First-principles data

With r2SCAN, we obtain for CoRu6Si (P4/mmm) a bulk modulus of 290 GPa. Calculations on MgSc$_{2}$Ge$_{2}$ (P4/mbm, no. 127) with r2SCAN yield a bulk modulus of 86 GPa. With r2SCAN, we obtain for Sm$_{2}$SrO$_{4}$ (Fd-3m, no. 227) a bulk modulus of 110 GPa. Calculations on FeSi-type ZrSb with r²SCAN+rVV10 yield a bulk modulus of 113 GPa. Calculations on monoclinic W$_{3}$Gd$_{2}$O$_{12}$ with r2SCAN yield a bulk modulus of 76 GPa. With r2SCAN, we obtain for CdMg$_{5}$O$_{6}$ (C2/m, no. 12) a bulk modulus of 161 GPa. Calculations on AlZnAsSe (Cc, no. 9) with r²SCAN+rVV10 yield a bulk modulus of 69 GPa. Calculations on La3Ni4 (Cmcm) with r²SCAN+rVV10 yield a bulk modulus of 81 GPa. With r²SCAN+U, we obtain for Fe$_{4}$Mn$_{5}$O$_{12}$ (P-1, no. 2) a bulk modulus of 167 GPa. Calculations on FeY$_{2}$SbO$_{7}$ (Imma, no. 74) with r2SCAN yield a bulk modulus of 187 GPa. Calculations on Sn$_{3}$Ca$_{2}$O$_{8}$ (C2/m, no. 12) with r²SCAN+rVV10 yield a bulk modulus of 125 GPa. With r2SCAN, we obtain for TiLuB$_{4}$ (P6/mmm, no. 191) a bulk modulus of 217 GPa. With r2SCAN, we obtain for Ca2ScO3 (Immm) a bulk modulus of 138 GPa. With r2SCAN, we obtain for ReTa$_{2}$ (I4/mmm, no. 139) a bulk modulus of 262 GPa. With r2SCAN, we obtain for ZrSr$_{7}$N$_{6}$ (Pbcn, no. 60) a bulk modulus of 51 GPa. Calculations on SnSc$_{3}$N (Pm-3m, no. 221) with r2SCAN yield a bulk modulus of 116 GPa. With r²SCAN+rVV10, we obtain for Pt$_{2}$RbTe$_{3}$ (R-3m, no. 166) a bulk modulus of 29 GPa. With r2SCAN, we obtain for V$_{2}$Mg$_{3}$O$_{8}$ (Cmce, no. 64) a bulk modulus of 121 GPa. Calculations on Gd$_{2}$PbSe$_{4}$ (P2/m, no. 10) with r2SCAN yield a bulk modulus of 44 GPa. Calculations on Pd3C (R-3c) with r2SCAN yield a bulk modulus of 175 GPa. With r²SCAN+rVV10, we obtain for Ba2Ge2Te5 (Pna21) a bulk modulus of 30 GPa. Calculations on Al$_{2}$Ti$_{4}$ON (P-3m1, no. 164) with r2SCAN yield a bulk modulus of 167 GPa. With r2SCAN, we obtain for GeSe$_{2}$O$_{6}$ (P2$_{1}$/c, no. 14) a bulk modulus of 44 GPa. Calculations on LiTiO2 (I41/amd) with r²SCAN+rVV10 yield a bulk modulus of 179 GPa.